compound; system; method; remark; Wiberg bond order from Pd to the ligand's carbonyl O; Wiberg bond order between Pd and coordinated water
aqueous [Pd(C5H7O2)(H2O)2]⁺; "square planar, singlet, ligand bound by 2 carbonyl O; ligand, in any protonation state: acetylacetonate"; ωB97M-V/SMD//B3LYP-D4 with no outer waters; a structure keeps a stray imaginary mode; 0.43; 0.26